First-principles data

AuGa [Pnma], Pt substituting for Au, 1 in 16
functional: SOGGA11
density of states within about 0.4 eV of the Fermi level: 0.249 states/eV per atom

Ba2Au3Sn4As [P-4m2], V_{Sn}^0 (site 2 of 3), simulation box of 30 atoms
functional: HSE06 hybrid DFT
density of states within about 0.4 eV of the Fermi level: 0.354 states/eV per atom

BaNi2Cu3 [Cmcm], Pd_{Ni}, on 1 of 8 sublattice sites
functional: DFT (PBEsol)
density of states within about 0.4 eV of the Fermi level: 0.719 states/eV per atom

Co3NiGe8 [C2], V_{Ge}^0 (site 2 of 4), 36-atom supercell, referenced to the pure elements
functional: PET-OMat-S (machine-learned potential)
formation energy: 1.34 eV